Computed values

1. atomic Br adsorbed on Al-terminated Al3Ti(110): r²SCAN+rVV10//rev-vdW-DF2 (remark: the same calculation in rev-vdW-DF2 missed its lab check on binding energies) Gibbs free energy change on adsorption (harmonic) at 200 °C and 10 Pa -2.31 eV, Gibbs free energy change on adsorption (harmonic) at 300 °C and 10 Pa -2.11 eV, Gibbs free energy change on adsorption (harmonic) at 400 °C and 10 Pa -1.91 eV
2. gaseous PF3, 10 Pa mixed with 100 Pa of N<sub>2</sub>: unimolecular rate theory on PBE0-D3(BJ) (remark: the same calculation in ωB97M-V missed its lab check on main-group rates) log₁₀ k<sub>uni</sub>,tot (s⁻¹), upper bound for one-step decomposition at T = 100 °C -59.5, log₁₀ k<sub>uni</sub>,tot (s⁻¹), upper bound for one-step decomposition at T = 200 °C -44.2, log₁₀ k<sub>uni</sub>,tot (s⁻¹), upper bound for one-step decomposition at T = 300 °C -34.3, log₁₀ k<sub>uni</sub>,tot (s⁻¹), upper bound for one-step decomposition at T = 400 °C -27.4
3. rhombohedral lanthanum aluminate, point defect V<sub>O</sub>, lowest-energy configuration for each charge state: r2SCAN (remark: not checked against measurements) (+2/+1) defect level above the top of the valence band 2.73 eV
4. Cu(111) (clean surface), ordered monolayer of the sulfonic acid C6H6O3S (R-SO3H → RSO3* + ½ H2, R = phenyl), 3.64 molecules/nm², 1 per cell: optB88-vdW on rev-vdW-DF2 geometries (remark: not checked against measurements) grafting energy per molecule from the vapour onto the ungrafted surface (favourable when negative) -1.39 eV
5. O atom transfer from adsorbed CH<sub>3</sub>C(CH)O to the Si-terminated CoSi<sub>2</sub>(111) surface, leaving CH<sub>3</sub>CCH*: harmonic transition-state theory on RPBE//rev-vdW-DF2 log10(k<sub>1</sub>/s⁻¹), forward step, T = 200 °C -3.1, log10(k<sub>1</sub>/s⁻¹), forward step, T = 300 °C -0.4, log10(k<sub>1</sub>/s⁻¹), forward step, T = 400 °C 1.5, 300 °C reverse rate constant per site at unit coverages, log10(k/s⁻¹) 2.6
6. BN [F-43m], Si on B's site, charge +1, atom: B with 4 N at 1.54 to 1.57 Å, 2.6 Å from the defect: HSE06 ΔSCF on r²SCAN geometries (remark: such values missed their lab check, which had only other elements) binding-energy shift of the B 1s photoemission peak from its position in the defect-free material 0.86 eV
7. free pair of neutral sodium and ruthenium atoms, lowest-energy electronic solution found, interaction potential in units of the bare nucleus–nucleus Coulomb energy: scalar-relativistic r²SCAN (remark: not checked against measurements) Coulomb screening function at an internuclear distance of 1.1 Å 0.00846, Coulomb screening function at an internuclear distance of 1.2 Å 0.00598, Coulomb screening function at an internuclear distance of 1.3 Å 0.00413, Coulomb screening function at an internuclear distance of 1.4 Å 0.00286, Coulomb screening function at an internuclear distance of 1.5 Å 0.00201, Coulomb screening function at an internuclear distance of 1.6 Å 0.00145
8. the gas-phase dissociative ionization e⁻ + Si(allyl)Cl3 → SiCl3 + allyl⁺ + 2 e⁻: B2GP-PLYP-D3(BJ)//ωB97X-D3(BJ) (remark: not checked against measurements) thermodynamic threshold (T = 0 K) 11.26 eV
9. amorphous indium gallium zinc oxide with an atomic ratio of In:Ga:Zn = 2:2:1, In atom (bonded to 6 O at 2.11 to 2.34 Å), quenched structure 7, no defects: r²SCAN with semicore states (remark: such values missed their lab check, which had only other elements; a learned potential made the glass) quadrupole coupling constant C_Q of ¹¹⁵In 168 MHz
10. dissociation of adsorbed CH<sub>3</sub>C(CH<sub>2</sub>)CH<sub>2</sub> into adsorbed trimethylenemethane and H on Ru(0001), tmm: trimethylenemethane: r²SCAN+rVV10//rev-vdW-DF2 (remark: the same calculation in rev-vdW-DF2 missed its lab check) activation energy (E<sub>a</sub>) relative to the adsorbed reactant state 0.38 eV
11. amorphous SiO<sub>2</sub> slab bearing 4.1 OH per square nanometer of surface, band of the O-H stretch of hydrogen-bonded OH bonded to Si (one mode per cell) at the reacting site after the step O-H* + O-HfCl3* → (O)2HfCl2* + HCl (earlier: HfCl4 binds at O-H and loses Cl as HCl), lateral cell size 1.5 nm²: PBEsol (remark: such values missed their lab check in r2SCAN+rVV10; one small patch, and a learned potential made the glass; the product may have lower forms) harmonic vibrational frequency 3345 cm-1
12. gas-phase reaction HfMeCl3 → HfCl3 + Me: ωB97M-V//PBE0-D3(BJ) (remark: not checked against measurements) enthalpy of bond dissociation at 298 K 326.6 kJ/mol, reaction free energy at 298 K and 1 bar 282 kJ/mol, reaction free energy at 500 K and 1 bar 252 kJ/mol, reaction free energy at 700 K and 1 bar 223 kJ/mol
13. adsorbed MoH on β-phase Mo<sub>2</sub>N(001) with a mixed Mo–N termination: optB88-vdW//rev-vdW-DF2 (remark: the same calculation in rev-vdW-DF2 missed its lab check) formation energy relative to Mo(s) and H<sub>2</sub>(g) 1.33 eV
14. Ca-substituted wurtzite GaN, 12.5% on cation sites, with 4.17% of N sites vacant to compensate, zero stress, one Ga<sub>42</sub>Ca<sub>6</sub>N<sub>46</sub> SQS supercell, coherent switching path through the planar layered-hexagonal structure: PBEsol (remark: the same calculation in r2SCAN+rVV10 missed its lab check; real films switch at far lower fields) intrinsic switching field from the maximum slope of the energy path, forward 31.6 MV/cm, E<sub>c</sub> (intrinsic, max. path slope, backward) 33.3 MV/cm
15. monoclinic arsenic triselenide [P2<sub>1</sub>/c], point defect Al<sub>i</sub>, chemical potentials referenced to the elemental phases: rev-vdW-DF2 with HSE06 band edges (remark: a lower state may be missing; not checked against measurements) formation energy ΔE<sub>f</sub> with the Fermi level at the center of the bandgap -0.02 eV, stable charge state q at midgap E<sub>F</sub> 1 e
16. wurtzite cadmium sulfide, point defect Cr<sub>i</sub>: r²SCAN+rVV10 with HSE06 band edges (remark: a lower state may be missing; a charge may not be stable; a further charge may be stable) q<sub>max</sub> (stable charge states) 3 e
17. bare monoclinic HfO2(-111), intact adsorbed Hf(NEtMe)4, coverage 0.76 per nm²: r²SCAN on r²SCAN+rVV10 geometries change in vacuum level on adsorption (after minus before) -0.63 eV
18. the gas-phase reaction SnCl3(OiPr) → SnCl3 + OiPr: a collision-limit estimate on ωB97M(2)//PBE0-D3(BJ) (remark: not checked against measurements) upper-bound log10 k(p→∞) at 200 °C, with k in s⁻¹ -16.2, upper-bound log10 k(p→∞) at 300 °C, with k in s⁻¹ -9.9, upper-bound log10 k(p→∞) at 400 °C, with k in s⁻¹ -5.5
19. Si (silicon), (Zn<sub>Si</sub> + F<sub>i</sub>) complex, charge 0, spin 1/2, about Cs symmetry, nucleus: Si with 4 Si at 2.35 to 2.36 Å, 6.09 Å from the atom with the most spin, mean of 2 alike: PBEsol on HSE06 geometries N↑ − N↓ in the atom's Voronoi cell 0.024 electrons
20. bare NiSi (010) substrate (Pnma axes, b < a, c), intact adsorbed acetone, surface coverage 0.89 nm⁻²: r²SCAN on r²SCAN+rVV10 geometries (remark: the thin slab distorts; the surface is metastable, as it has a lower form) adsorbate-modified work function 4.51 eV
21. InP (indium phosphide), point defect W<sub>i</sub>: HSE06 (remark: a lower state may be missing; a charge may not be stable; a further charge may be stable; this method missed its lab check) q<sub>max</sub> (stable charge states) 4 e
22. gas-phase ion-pair formation e⁻ + GaCl2(OMe) → GaCl(OMe)⁺ + Cl⁻ + e⁻: CCSD(T)//ωB97X-D3(BJ) (remark: not checked against measurements) thermodynamic threshold (T = 0 K) 8.48 eV
23. monoclinic gallium oxide, (N<sub>O</sub> + V<sub>Ga</sub>) complex, charge -1, spin 1/2, on the Ga site with 4 O at a mean 1.84 Å and the O site with 3 Ga at a mean 1.87 Å, about C1 symmetry, nucleus: O with 3 Ga at 1.89 to 1.94 Å, 2.62 Å from the atom with the most spin: r²SCAN on HSE06 geometries (remark: this charge is never the stable one; in a test radical the isotropic part was over 25% off the all-electron value) isotropic hyperfine parameter a for ¹⁷O -13.4 MHz, ¹⁷O axial hyperfine parameter b with A∥ = a + 2b -4.90 MHz
24. non-crystalline InGaZnO<sub>4</sub>, O atom (neighbours Zn at 1.98 Å (which has 4 O), In at 2.09 Å (5 O), In at 2.16 Å (5 O), In at 2.16 Å (5 O)), quenched, defect-free, sample ID 1, 1 eV broadening applied, energy calibrant: measured ZnO peak: r²SCAN with a full core hole (remark: such values missed their lab check; a learned potential made the glass) O K-edge XAS peak position (5th of 5 peaks) 547.4 eV
25. a free-standing (100) film of 8 cation layers cut from cubic (fluorite, Fm-3m) CeO2, bare: LDA on r²SCAN+rVV10 geometries (remark: not checked against measurements) specific surface energy (mean of both faces) 1.92 J m-2, energy relative to the bulk cubic (fluorite, Fm-3m) phase 440.4 meV per cation, absolute vacuum-level difference between the two surfaces 0.00 eV
26. first transition state in the aqueous cleavage of the Si-O bond of Si(OSi(OH)3)2(OH)-OSi(OH)3 (a cluster model of SiO2) by F⁻, 3 further explicit waters, etchant at 1 mol/L, associative path; at this point: Si-F forms: ωB97M-V/SMD//B3LYP-D4 Wiberg bond index of the Si–O bond to the leaving group 0.68, intrinsic atomic orbital partial charge on the central silicon atom 1.92 e, IAO charge q(O) of the leaving atom -1.01 e, WBI of the forming Si–F bond 0.24
27. the product complex of the gas-phase ligand exchange NbBr5 + Zn(C2H5)2 → Nb(C2H5)Br4 + Zn(C2H5)Br, singlet: ωB97M-V//ωB97X-D3(BJ) (remark: not checked against measurements) 298 K enthalpy referenced to the isolated reactants -129.0 kJ/mol
28. amorphous In-Ga-Zn oxide (In:Ga:Zn = 4:2:3), O atom (bonded to 1 In, 1 Ga and 1 Zn; 3.34 Å from the defect) (the lower in coupling of 2 such) at an O vacancy holding one H (charge -1; as H on metal; the missing O was bonded to 2 In and 2 Zn; nearest metals In at 2.1 Å, Zn at 2.2 Å, Zn at 2.3 Å, In at 2.4 Å and In at 2.8 Å): HSE06 on r²SCAN geometries (remark: such values missed their lab check; a learned potential made the glass; it may ionize in a larger cell; metals trap two of the electrons, and in HSE06 such forms are almost never as stable as charge +1) ¹⁷O C_Q 4.35 MHz
29. Mn/1T-HfS<sub>2</sub> monolayer (single adatom): rev-vdW-DF2 (remark: the same calculation in r2SCAN+rVV10 missed its lab check on metal adatoms) adatom adsorption energy, E<sub>ads</sub> = E(slab+atom) − E(slab) − E(atom) -2.672 eV
30. HfO2/SiO2 on Si(110), Si dangling bond (backed by three Si, a centre of the Pb family) near the interface, 0.8 Å into the Si from interface 1, the upper (110) face of Si against SiO2: TASK (remark: one site in one model; the same calculation in HSE06 failed its lab check) E<sub>t</sub> − E<sub>v</sub> (0/-1), Si 0.72 eV
31. gas-phase reaction CH3CH(CH3)NHCCH → CH3CHCH2 + CHCNH2: ωB97M-V//PBE0-D3(BJ) (remark: not checked against measurements) reaction enthalpy Δ<sub>r</sub>H at T = 298 K 79.2 kJ/mol
32. the reaction NH2* → NH* + H* on Si-terminated tetragonal WSi2(112): optB88-vdW//rev-vdW-DF2 (remark: the same calculation in rev-vdW-DF2 missed its lab check; the surface itself rearranges) activation energy (E<sub>a</sub>) relative to the adsorbed reactant state 1.76 eV